formula	system	theory	remark	result
Al on Hf's site in a stack of monoclinic HfO<sub>2</sub>(010) between Mo(110) electrodes	interface 1, m-HfO<sub>2</sub> side, 5.5 Å from the electrode's surface plane, site bonded to 7 O, 9.4×10¹³ /cm²	LAK	one site in one model; not checked against measurements	formation energy at the Fermi level of the electrode, with fcc Al and hcp Hf as reservoirs 1.96 eV
La on Ru's site in a stack of amorphous Al2O3 between Ru(0001) electrodes	in the electrode's outer plane at interface 1, at a site bonded to 1 O + 9 Ru, 10.5×10¹³ per cm²	r²SCAN	one site in one model; not checked against measurements	E<sub>form</sub> at the electrode E<sub>F</sub> vs. dhcp La and hcp Ru -0.79 eV
Y on Hf's site in a stack of amorphous HfO2 between TiN(001) electrodes with 5.2 more O per nm²	2.8 Å from the electrode's outer plane at interface 1, at a site bonded to 1 N + 7 O, 8.6×10¹³ per cm²	HSE06	one site in one model; a hybrid's energy for a metal is a doubtful reference; not checked against measurements	formation enthalpy at the electrode's Fermi level, hcp yttrium and hcp hafnium references -0.08 eV